First-principles data

PBE0-D3(BJ) run on gas-phase reaction BH2Br → BH + HBr finished: size of the imaginary frequency along the reaction coordinate at the transition state = 402 1/cm, d_TS(B-H), breaking bond = 2.399 angstrom, d_TS(B-Br), breaking bond = 2.711 angstrom, TS Br-H bond distance (bond being made) = 1.426 angstrom
PBE0-D3(BJ) run on the gas-phase reaction Ir(Me-amd)(cod) + NH3 → Ir(NH2)(cod) + HMe-amd, Me-amd: N,N'-dimethylacetamidinato, cod: 1,5-cyclooctadiene finished: size of the imaginary frequency along the reaction coordinate at the transition state = 1015 1/cm, d_TS(N-H), breaking bond = 1.270 angstrom, d_TS(Ir-N), breaking bond = 3.238 angstrom, TS N-H bond distance (bond being made) = 1.279 angstrom, TS Ir-N bond distance (bond being made) = 2.074 angstrom